DFT results

PBE predicts that MoN (molybdenum mononitride) (space group P6_3/mmc) has a density of states N(E) averaged over approximately E_F ± 0.2 eV of 0.400 states/eV per atom.
optB88-vdW gives HfTi2N3 (space group P-3m1) (-0.8% biaxial strain in the (11-20) plane) (remark: doubtful: the k-mesh, or the interpolation on it, may be too coarse) a density of states N(E) averaged over approximately E_F ± 0.2 eV of 0.349 states/eV per atom.
PBE predicts that Al2Hf3N2Zr3 (space group Amm2) ((100) plane strained biaxially by +3.6%) has a density of states N(E) averaged over approximately E_F ± 0.2 eV of 0.533 states/eV per atom.
PBEsol gives cubic Laves phase Mn2Zr a density of states N(E) averaged over approximately E_F ± 0.2 eV of 1.107 states/eV per atom, a spin polarisation near the Fermi level of 40.00 % and a largest local magnetic moment (spin contribution) of 0.829 μB.
LDA gives TaNbN2 (space group P4/mmm) (remark: doubtful) a density of states N(E) averaged over approximately E_F ± 0.2 eV of 0.450 states/eV per atom.
BLYP gives TiAlAs2 (space group P-4m2) a density of states N(E) averaged over approximately E_F ± 0.2 eV of 0.858 states/eV per atom, a mean magnitude of the group velocity on the Fermi surface of 1.700 10⁵ m/s, a spin polarisation near the Fermi level of 88.92 % and a largest local magnetic moment (spin contribution) of 0.873 μB.
PBEsol predicts that FeNiB2 (space group I-4m2) has a density of states N(E) averaged over approximately E_F ± 0.2 eV of 0.605 states/eV per atom, a spin polarisation near the Fermi level of -51.61 % and a largest local magnetic moment (spin contribution) of 0.968 μB.
revTPSS gives hcp elemental tantalum (space group P6_3/mmc) a density of states N(E) averaged over approximately E_F ± 0.2 eV of 1.238 states/eV per atom and a mean magnitude of the group velocity on the Fermi surface of 4.951 10⁵ m/s.
PBE+D3(BJ) predicts that ReSSe (space group P6_3mc) (at 1 GPa) has a density of states N(E) averaged over approximately E_F ± 0.2 eV of 0.715 states/eV per atom.
PBE predicts that NbRu2 (space group Fd-3m) has a density of states N(E) averaged over approximately E_F ± 0.2 eV of 1.209 states/eV per atom.
PBEsol gives AgInS2 (silver indium disulfide) (space group R-3m) (fixed AgBiS2 cell) (remark: doubtful) a density of states N(E) averaged over approximately E_F ± 0.2 eV of 0.122 states/eV per atom.
rev-vdW-DF2 predicts that CdNiO4 (space group Amm2) has a density of states N(E) averaged over approximately E_F ± 0.2 eV of 0.509 states/eV per atom, a spin polarisation near the Fermi level of -15.01 % and a largest local magnetic moment (spin contribution) of 0.164 μB.
PBEsol+SOC predicts that HfMoN2 (space group P-6m2) has a density of states N(E) averaged over approximately E_F ± 0.2 eV of 0.646 states/eV per atom.
BLYP predicts that AuAlTe2 (space group P3m1) has a density of states N(E) averaged over approximately E_F ± 0.2 eV of 0.213 states/eV per atom and a mean magnitude of the group velocity on the Fermi surface of 2.872 10⁵ m/s.
PBEsol gives BaO6Ru2Sr (space group P4/mmm) (-1.5% (100) biaxial strain, out-of-plane dimension fixed) (remark: doubtful) a density of states N(E) averaged over approximately E_F ± 0.2 eV of 0.552 states/eV per atom and a largest local magnetic moment (spin contribution) of 1.053 μB.
PBEsol predicts that NNi3Ru (space group C2/m) has a density of states N(E) averaged over approximately E_F ± 0.2 eV of 0.801 states/eV per atom.
PBEsol gives Zr2FeBiTe2 (space group P-4m2) (+1.5% biaxial strain in the (001) plane) a density of states N(E) averaged over approximately E_F ± 0.2 eV of 0.809 states/eV per atom, a spin polarisation near the Fermi level of -21.23 %, a largest local magnetic moment (spin contribution) of 2.480 μB, an E_strain of 4.229 meV per atom and a mean biaxial stress (tension positive) of 2.127 GPa.
r2SCAN gives Sr2FeNbO6 (strontium iron niobate) (space group P4/mmm) a density of states N(E) averaged over approximately E_F ± 0.2 eV of 0.139 states/eV per atom, a spin polarisation near the Fermi level of -49.54 % and a largest local magnetic moment (spin contribution) of 4.017 μB.
WC predicts that Ga2SbPAs2 (space group I-4m2) (on the lattice of Ga2AlPAs2) has a density of states N(E) averaged over approximately E_F ± 0.2 eV of 0.436 states/eV per atom.
PBE+D3(BJ) gives ordered TiS1.5Te0.5 (space group P3m1) ((0001) plane strained biaxially by +1%) a density of states N(E) averaged over approximately E_F ± 0.2 eV of 0.629 states/eV per atom, an E_strain of 1.548 meV per atom and a mean biaxial stress (tension positive) of 1.408 GPa.
r2SCAN predicts that Co2Mn2N (space group P4/mmm) ((110) plane strained biaxially by -1%) has a density of states N(E) averaged over approximately E_F ± 0.2 eV of 0.649 states/eV per atom, a spin polarisation near the Fermi level of -7.45 % and a largest local magnetic moment (spin contribution) of 3.092 μB.
PBEsol predicts that InNb6Pb (space group Pm-3) ((001) plane strained biaxially by +1.5%) has a density of states N(E) averaged over approximately E_F ± 0.2 eV of 1.433 states/eV per atom, an E_strain of 5.002 meV per atom and a mean biaxial stress (tension positive) of 3.355 GPa.
LDA predicts that a freestanding sheet of CrSbS3 (chromium antimony trisulfide) (under an in-plane biaxial strain of -2.4%) has a density of states N(E) averaged over approximately E_F ± 0.2 eV of 0.451 states/eV per atom, a spin polarisation near the Fermi level of 48.45 % and a largest local magnetic moment (spin contribution) of 2.361 μB.
PBE predicts that rhombohedral elemental bismuth (space group R-3m) (remark: doubtful) has a density of states N(E) averaged over approximately E_F ± 0.2 eV of 0.078 states/eV per atom, a Drude plasma frequency for light polarized along c of 1.844 eV, a direction-averaged ρλ of 85.96 10⁻¹⁶ Ω m² and a c-axis resistivity scaling figure of merit (ρ_0λ) of 112.1 10⁻¹⁶ Ω m².